Calculated properties

Compound; Symmetry; System; Method; Result
Ca1 Hg3 Sr2; No. 164; -; DFT (PBEsol); "density of states within about 0.4 eV of the Fermi level 0.638 states/eV per atom; Drude plasma energy (mean over directions) 4.863 eV; Drude plasma energy (in the basal plane) 4.844 eV; Drude plasma energy (along c) 4.901 eV; resistivity times mean free path, ρλ (mean over directions) 14.26 10⁻¹⁶ Ω m²; resistivity times mean free path, ρλ (in the basal plane) 14.40 10⁻¹⁶ Ω m²"
MgAl2SiO6; P-3m1; neutral Mg vacancy, 40-atom cell, from the pure elements; SevenNet-0+D3(BJ) (machine-learned potential); formation energy 9.00 eV